Calculated properties

We ran r2SCAN+rVV10 on the reaction Si3H8 → SiH(SiH3)2* + H* (opening one of the surface's Si-Si bonds) on silicon (100) surface, 2×1 dimer reconstruction, with one hydrogen atom on each dimer atom (lateral cell area: 1.18 nm²) and found that its Si-Si distance at the transition state (a bond that the reaction forms) is 3.52 Å, its H-Si distance at the transition state (a bond that the reaction forms) is 1.66 Å, its Si-H distance at the transition state (a bond that the reaction breaks) is 1.57 Å, its Si-Si distance at the transition state (a bond that the reaction breaks) is 3.51 Å and its lower bound on the transition state's imaginary frequency is 116 cm-1.